According to HSE06+D3(BJ), Mn substituting for Bi (site 2 of 3) in Bi2Te (space group P-3m1) (1 in 24) (remark: doubtful: the moment doesn't fit the electron count, so bands are partly filled on this k-mesh) has a computed occupied-unoccupied gap of 0.000 eV, a cell spin magnetic moment of 5.5 μ_B and a largest local spin magnetic moment μ_spin of 4.498 μ_B.

At the hybrid DFT (HSE06) level, a (10-10) slab of hexagonal Sc3PdAl3Si2 (space group P-62m) (5.7 Å film) shows a near-Fermi-level density of states (DOS, window half-width ≈ 0.2 eV) of 0.294 states/eV per atom.